First-principles data

With SevenNet-0 (machine-learned potential), we obtain for the (001) monoclinic I4In2Sr surface in C2/m, #12 (16.4 Å thick) a surface energy of 0.0 J m⁻².

Calculations on the (11-20) trigonal Al2CuNi2 surface in P3m1, #156 (4.0 Å thick) with r2SCAN yield a surface energy of 1.7 J m⁻².

Calculations on the (010) orthorhombic In2O8SnTe surface in Cmmm, #65 (7.0 Å thick) with r2SCAN+D3(BJ) yield a surface energy of 0.8 J m⁻².

Calculations on the (110) surface of Ti2WAl in P4/mmm (4.6 Å film) with rMS-RPBEl (remark: doubtful: it includes the strain energy of another functional's geometry) yield a surface energy of 2.3 J m⁻².

With r2SCAN, we obtain for the (11-20) surface of BaRhAg2In4 in R-3m (6.9 Å film) a surface energy of 0.7 J m⁻².

Calculations on the (101) tetragonal CaCu4Ni2 surface in I4/mmm, #139 (11.3 Å thick) with LDA (remark: doubtful: it includes the strain energy of another functional's geometry) yield a surface energy of 1.9 J m⁻².

With PBEsol, we obtain for the (001) surface of NiSeS in P213 (8.5 Å film) a surface energy of 0.4 J m⁻².

With optB88-vdW, we obtain for the (110) tetragonal AlRu2Sc3 surface in P4/mmm, #123 (9.1 Å thick) (remark: doubtful: it includes the strain energy of another functional's geometry) a surface energy of 1.9 J m⁻².

Calculations on the (110) cubic CoInIrSc surface in F-43m, #216 (8.9 Å thick) with PBEsol yield a surface energy of 1.7 J m⁻².

Calculations on the (001) monoclinic O5Sc2Sr2 surface in C2/m, #12 (11.1 Å thick) with HISS (remark: doubtful: it includes the strain energy of another functional's geometry) yield a surface energy of 1.1 J m⁻².

Calculations on the (110) tetragonal La2O surface in P4/mmm, #123 (7.7 Å thick) with MACE-MPA-0 (machine-learned potential) yield a surface energy of 0.8 J m⁻².

With PBEsol, we obtain for the (10-10) hexagonal Cd3S2Te surface in P6_3mc, #186 (3.7 Å thick) a surface energy of 0.3 J m⁻².

With r2SCAN, we obtain for the (110) tetragonal Al5CoMn4 surface in P4/mmm, #123 (7.8 Å thick) a surface energy of 1.8 J m⁻².

With r2SCAN, we obtain for the (100) tetragonal CaLa2Pt2 surface in P4/mbm, #127 (4.0 Å thick) a surface energy of 1.0 J m⁻².

Calculations on the (101) surface of LaRhAsF in P4/nmm (3.6 Å film) with HSE06 (remark: doubtful: it includes the strain energy of another functional's geometry) yield a surface energy of 0.8 J m⁻².

Calculations on the (110) tetragonal Ni4PdSc5 surface in P4/mmm, #123 (6.7 Å thick) with r2SCAN+rVV10 (remark: doubtful: it includes the strain energy of another functional's geometry) yield a surface energy of 1.6 J m⁻².

With HSE06, we obtain for the (10-10) hexagonal In5PtY3 surface in P-62m, #189 (12.8 Å thick) (remark: doubtful: it includes the strain energy of another functional's geometry) a surface energy of 1.1 J m⁻².

With r2SCAN, we obtain for the (010) surface of CaY2Te3 in Immm (9.2 Å film) a surface energy of 0.4 J m⁻².

With r2SCAN+rVV10+SOC, we obtain for the (101) tetragonal As5Cu6Sr2 surface in I4/mmm, #139 (4.1 Å thick) (remark: doubtful: it includes the strain energy of another functional's geometry) a surface energy of 1.0 J m⁻².

With PBEsol, we obtain for the (110) surface of Zr4ZnIn in C2/m (3.6 Å film) a surface energy of 1.7 J m⁻².

Calculations on the (100) orthorhombic HgSe surface in Pmn2_1, #31 (3.9 Å thick) with PBEsol yield a surface energy of 0.1 J m⁻².

Calculations on the (100) surface of Ir3Ni in I4/mmm (7.5 Å film) with MACE-MPA-0 (machine-learned potential) yield a surface energy of 2.6 J m⁻².

With r2SCAN, we obtain for the (110) surface of Au5Cu3 in P4/mmm (8.0 Å film) a surface energy of 1.3 J m⁻².

Calculations on the (110) cubic NiRuSc2 surface in Fm-3m, #225 (6.7 Å thick) with r2SCAN yield a surface energy of 1.9 J m⁻².

Calculations on the (11-20) rhombohedral FeNiPdPt surface in R3m, #160 (6.7 Å thick) with r2SCAN yield a surface energy of 1.9 J m⁻².

With HSE06, we obtain for the (11-20) trigonal Co3NiRh2 surface in P3m1, #156 (7.7 Å thick) (remark: doubtful: it includes the strain energy of another functional's geometry) a surface energy of 1.9 J m⁻².

Calculations on the (110) tetragonal CoCu2RuTi4 surface in P4mm, #99 (8.6 Å thick) with PBEsol yield a surface energy of 2.0 J m⁻².

Calculations on the (11-20) NiAs-type STi surface (14.4 Å thick) with PBEsol yield a surface energy of 1.5 J m⁻².

Calculations on the (001) surface of NaScGe2O6 in C2/c (10.7 Å film) with LDA (remark: doubtful: it includes the strain energy of another functional's geometry) yield a surface energy of 1.4 J m⁻².

With MACE-MPA-0 (machine-learned potential), we obtain for the (110) tetragonal Al4CuNi2Pt surface in P4mm, #99 (6.2 Å thick) a surface energy of 1.2 J m⁻².

With r2SCAN+D3(BJ), we obtain for the (010) surface of AgGaS2 in Pmn21 (15.8 Å film) (remark: doubtful: it includes the strain energy of another functional's geometry) a surface energy of 0.5 J m⁻².

With WC, we obtain for the (100) surface of CaLa2Pd2 in P4/mbm (11.9 Å film) (remark: doubtful: it includes the strain energy of another functional's geometry) a surface energy of 1.1 J m⁻².